Simulation summary

orthorhombic BaIrIn$_2$(112) (space group Cmcm); r2SCAN+rVV10; surface energy per unit area: 0.94 J/m^2
rhombohedral Mg$_2$InSbO$_6$ (space group R3); DFT-HSE06; V/N: 11.2 Å³ per atom
orthorhombic LaRhGa$_2$ (space group Cmmm), gap: HSE06; PBEsol, with independent particles; thickness for OD 3 at 193 nm: 52 nm; film n at 193 nm: 1.49; film extinction coefficient at 193 nm: 2.08
rhombohedral SrBiO$_3$ (space group R3); DFT-r2SCAN; crystallographic density D$_x$: 6.97 g/cc; formation energy with respect to competing phases: 39 meV per atom; energy of cohesion: 4.48 eV/atom
tetragonal CoGa$_3$(111) (space group P4$_2$/mnm), spin polarisation off; DFT-r2SCAN; surface energy per unit area: 1.06 J/m^2
ilmenite-type zinc metagermanate; DFT-r2SCAN; electronic contribution to the dielectric constant from r2SCAN: 4.01
smithsonite (zinc(II) carbonate) (space group R$\bar{3}$c); r2SCAN+rVV10; B$_0$: 142 GPa [measured: bulk modulus 124 GPa]
rhombohedral Ni3Se2 (space group R32), (01-12) surface, no spin; DFT-r2SCAN; surface energy per unit area: 0.60 J/m^2